First-principles data

Task: estimate the HISS result for a regular As–As bond with an extra S near the interface of As-terminated In0.5Ga0.5As(001) capped by Al2O3 (1.2 Å beneath the top (001) surface of In0.5Ga0.5As, As-terminated, in contact with Al2O3, interface 1) (remark: one site in one model; a metastable level in HSE06; the same calculation in HSE06 missed its lab check).
Answer: E_t − E_v (-1/-2), In0.5Ga0.5As 0.82 eV

Q: What does HISS give for an As vacancy near the interface of pseudomorphic In0.5Ga0.5As on InP(001) (0.8 Å into the In0.5Ga0.5As from interface 1, at a site bonded to 1 Ga + 3 In) (remark: one site in one model; a metastable level in HSE06; the same calculation in HSE06 missed its lab check)?
A: The E_t − E_v (+3/+2), In0.5Ga0.5As is 0.13 eV.